DFT results

Compound & System & Theory & Maximum attractive force on the departing O atom [eV/Å] & Upward displacement of the O atom at maximum force [angstrom] & Ejection angle from the surface normal as the O clears the surface [°] & Kinetic energy of the outgoing oxygen atom transverse to the surface normal as it comes free [eV] & Substrate kinetic energy as the oxygen atom escapes from the surface [eV] & max. displacement in the slab as the O gets clear [angstrom] \\
\hline
initially bare cubic TaN(100), then modified (added O: 7.8 per nm²) & recoil ejection of O from the surface, outermost O atom with 2 O-Ta bonds to the surface, 11.1 eV recoil along the outward surface normal, 0.77 nm² cell, 0 K, single trajectory & r2SCAN molecular dynamics & 5.77 & 0.98 & 29 & 0.37 & 0.25 & 0.19 \\